DFT results

InGaZnO4 (amorphous), O atom (neighbours Zn at 2.00 Å (which has 4 O), In at 2.15 Å (6 O), In at 2.16 Å (6 O), In at 2.20 Å (6 O)), defect-free, melt-quenched sample 2 | LAK ΔSCF on r²SCAN geometries (remark: not checked against measurements; a learned potential made the glass) | O 1s binding energy relative to the average for oxygen in the defect-free film -0.30 eV
dehydrated amorphous SiO2 surface exposing strained silicon atoms and bearing 1.4 free OH groups per square nanometer, O atom (in C3H5O2; bonded to C) of reacted EtCOOH (split into C3H5O2 (on Si) and H (on O)), at a coverage of 0.69/nm² | PBEsol ΔSCF on r²SCAN+rVV10 geometries (remark: not checked against measurements; one small patch, and a learned potential made the glass; the surface is metastable, as it has a lower form; other products may be lower) | core-level O 1s binding-energy shift (relative to O bonded to C in gaseous EtCOOH) -0.08 eV
4H-SiC(11-20) with an overlayer of SiO2, O atom (bonded to 2 Si at 1.63 to 1.64 Å with an angle of 138°; 2.7 Å from the defect's centre; 3.7 Å into the amorphous SiO2 from the interface) at interstitial C (charge 0; 4.7 Å into the amorphous SiO2 from the interface) in a stack | r²SCAN ΔSCF on HSE06 geometries (remark: atoms' shifts narrowly missed their lab check; one small model of the interface) | core-level shift (CLS) of O 1s from its mean binding energy inside the pristine (defect-free) amorphous SiO2 -0.05 eV
non-crystalline In–Ga–Zn oxide with [In]:[Ga]:[Zn] = 4:1:1, O atom (neighbours Ga at 1.86 Å (which has 4 O), Zn at 2.12 Å (4 O), In at 2.16 Å (5 O), Zn at 2.18 Å (4 O); 2.54 Å from the defect) at an O vacancy (charge +2; the missing O was bonded to 1 In, 1 Ga and 2 Zn; nearest metals In at 2.3 Å, Zn at 2.4 Å, Zn at 2.5 Å, Ga at 3.1 Å and Zn at 3.2 Å) | LAK ΔSCF on r²SCAN geometries (remark: not checked against measurements; a learned potential made the glass; includes a lasting rearrangement of the glass; without the cell's charged background, about 0.2 eV higher per unit of positive charge) | O 1s binding energy relative to the average for oxygen in the defect-free film 0.86 eV
model 2 of an amorphous SiO2 film on amorphous InGaZnO4, O atom (bonded to 1 H at 0.97 Å and 2 Ga at 1.95 Å; bonded to the added H; 4.1 Å into the amorphous InGaZnO4 from the interface) at N on O's site with added H (charge +4; spin moment 2 μB; 2.6 Å into the amorphous InGaZnO4 from the interface) in a stack | HSE06 ΔSCF (remark: atoms' shifts narrowly missed their lab check; one small model of the interface; the mean of any spin-split line; includes a wider rearrangement of the stack) | core-level shift (CLS) of O 1s from its mean binding energy inside the pristine (defect-free) amorphous InGaZnO4 3.49 eV
SiO2 on Si(001) (model 3), O atom (bonded to 2 Si at 1.63 to 1.65 Å with an angle of 133°; 3.0 Å from the defect's centre; 1.4 Å into the amorphous SiO2 from the interface) at a Si dangling bond (backed by three Si, a centre of the Pb family) with P in place of the Si (charge 0; 0.8 Å into the Si from the interface) in a stack | PBEsol ΔSCF on HSE06 geometries (remark: atoms' shifts narrowly missed their lab check; one small model of the interface) | core-level shift (CLS) of O 1s from its mean binding energy inside the pristine (defect-free) amorphous SiO2 -0.79 eV | initial-state O 1s CLS vs. the mean line of the defect-free a-SiO2 interior 0.04 eV | final-state term in ΔEB(O 1s), taking the interior mean of the defect-free amorphous SiO2 as zero -0.83 eV
non-crystalline In–Ga–Zn oxide with [In]:[Ga]:[Zn] = 1:3:2, O atom (of a hydroxyl; neighbours Zn at 2.08 Å (which has 5 O), In at 2.27 Å (6 O), In at 2.32 Å (6 O); H at 0.971 Å; 0.97 Å from the defect) at interstitial H (charge +1; as a hydroxyl; nearest metals Zn at 2.4 Å, In at 2.5 Å, In at 2.8 Å, Ga at 2.9 Å and Zn at 2.9 Å) | HSE06 ΔSCF on r²SCAN geometries (remark: a learned potential made the glass; without the cell's charged background, about 0.2 eV higher per unit of positive charge) | O 1s binding energy relative to the average for oxygen in the defect-free film 1.62 eV
amorphous Al2O3 on an amorphous InGaZnO4 substrate, O atom (bonded to 1 H at 0.97 Å, 1 Al at 1.94 Å, 1 Cu at 2.09 Å and 1 Ga at 2.10 Å; bonded to the added H and Cu; 0.7 Å into the amorphous InGaZnO4 from the interface) at Cu on Ga's site with added H (charge 0; spin moment 1 μB; 1.6 Å into the amorphous InGaZnO4 from the interface) in a stack | r²SCAN ΔSCF on HSE06 geometries (remark: atoms' shifts narrowly missed their lab check; one small model of the interface; the mean of any spin-split line) | change in the same atom's O 1s binding energy on introducing the defect 1.66 eV